First-principles data

In3AlP3Sb (space group Pmm2), +1% biaxial strain in the (100) plane
functional: r2SCAN
remark: without LO-TO splitting
highest optical phonon frequency at Γ: 377 cm-1

33R-silicon carbide, (0001)-plane biaxial strain: +1.5%
functional: r2SCAN
lowest zone-center optical phonon frequency (negative if imaginary): 85.90 cm-1
direction-averaged optical dielectric constant: 6.681
isotropically averaged refractive index n(λ → ∞): 2.585
birefringence (ne − no): 0.015
observed: unstrained SiC (phase not stated): electronic permittivity 6.7 (approximate); unstrained SiC (wurtzite, P63mc): refractive index 2.654; unstrained SiC (α (4H or 6H)): size of the birefringence 0.043 (single crystal, at 589 nm)

NbCuNi6 (space group Cmmm)
functional: HSE06
density of electronic states g(E) within roughly 0.4 eV on either side of the Fermi level: 0.540 states/eV per atom
Hill-averaged shear modulus GH: 74.66 GPa
isotropic Young's modulus in the Voigt–Reuss–Hill (VRH) scheme: 199.7 GPa
Γ-point frequency of the computational cell's topmost phonon branch: 267.9 cm-1
energy of mixing ΔE_mix (reference states: NbNi3 and CuNi3, both in space group I4/mmm): 155.7 meV atom⁻¹
polycrystalline Poisson's ratio ν (Hill average): 0.338

InScGe2O7 (space group C2)
functional: PBEsol
average volume per atom: 12.7 Å3/atom

TiNiSi2 (space group P4/nmm)
functional: PBEsol
density of electronic states g(E) within roughly 0.2 eV on either side of the Fermi level: 0.699 states/eV per atom
Hill-averaged shear modulus GH: 98.39 GPa
isotropic Young's modulus in the Voigt–Reuss–Hill (VRH) scheme: 241.6 GPa
second-order elastic constant C11: 266.2 GPa
second-order elastic constant C12: 116.1 GPa
second-order elastic constant C13: 91.44 GPa

strontium tellurate (space group P2/c)
functional: r2SCAN
remark: without LO-TO splitting
highest optical phonon frequency at Γ: 803 cm-1

AuInSb2 (space group Pmm2)
functional: OFR2
density of electronic states g(E) within roughly 0.2 eV on either side of the Fermi level: 0.459 states/eV per atom
mean magnitude of the group velocity on the Fermi surface: 8.175 10⁵ m/s

BeZnS2 (space group P-4m2), +3% uniaxial strain along [001]
functional: PBEsol
average volume per atom: 16.7 Å3/atom

In3Al2As2Bi3 (space group Imm2)
functional: r2SCAN
ρ: 6.145 g/cm^3
average distance from each atom to its closest neighbor: 2.696 Å
lattice parameter a: 4.460 Å
unit-cell edge length b: 4.490 Å
cell length c: 31.71 Å
Bi-site bond length averaged over the 4 nearest neighbours: 2.805 Å

IrPt2 (space group P-3m1)
functional: r2SCAN
average volume per atom: 15.0 Å3/atom

MoSTe (space group R3m), -1% biaxial strain in the (0001) plane
functional: HSE06+D3(BJ)
calculated smallest direct gap: 2.000 eV

3R-silver indium oxide
functional: PBEsol
calculated VBM–CBM gap: 0.26 eV
observed: band gap 1.9 eV (α, delafossite)

WVN2 (space group P-6)
functional: HSE06
calculated VBM–CBM gap: 0.00 eV

Ba2RuAlO6 (space group Fm-3m)
functional: MACE-MPA-0 (machine-learned potential)
remark: not the ground state; without LO-TO splitting
highest optical phonon frequency at Γ: 649 cm-1

La2CuZn (space group Pmm2)
functional: rev-vdW-DF2
remark: doubtful: it includes the strain energy of another functional's geometry
enthalpy of formation: -0.19 eV atom⁻¹

ScYN2 (space group Pmmn)
functional: PBEsol
enthalpy of formation: -1.90 eV atom⁻¹

Hf5Al2 (space group C2/m), at a pressure of 6 GPa
functional: PBEsol
lowest zone-center optical phonon frequency (negative if imaginary): 90.31 cm-1

WAlSe4 (space group C2/m)
functional: PBEsol
remark: without LO-TO splitting
highest optical phonon frequency at Γ: 344 cm-1

Th3P4 (space group R-3m)
functional: PBEsol+SOC
remark: doubtful: it includes the strain energy of another functional's geometry
enthalpy of formation: -1.13 eV atom⁻¹
observed: Th3P4 (I-43d): formation enthalpy -1195.1 kJ/mol (298 K, relative to white phosphorus)

HfAgPtPd (space group Pmmm)
functional: LDA (VWN)
density of electronic states g(E) within roughly 0.2 eV on either side of the Fermi level: 0.822 states/eV per atom
mean magnitude of the group velocity on the Fermi surface: 3.285 10⁵ m/s

Mg4CdO5 (space group C2/m)
functional: SG4
remark: doubtful
harmonic average of the effective mass of holes over crystal directions: 1.952 m_e

ZnSc4Zr (space group P4/mmm)
functional: PBEsol
density of electronic states g(E) within roughly 0.2 eV on either side of the Fermi level: 1.312 states/eV per atom
Hill-averaged shear modulus GH: 37.30 GPa
isotropic Young's modulus in the Voigt–Reuss–Hill (VRH) scheme: 94.31 GPa
second-order elastic constant C11: 113.1 GPa
second-order elastic constant C12: 31.65 GPa
second-order elastic constant C13: 54.03 GPa

MnCuAl (space group P4/nmm)
functional: HSE12
average volume per atom: 11.9 Å3/atom

Ti4MoWAl6 (space group C2/m), uniaxial ε_[010] = +1.6%, ε⊥ = 0
functional: PBEsol
calculated VBM–CBM gap: 0.00 eV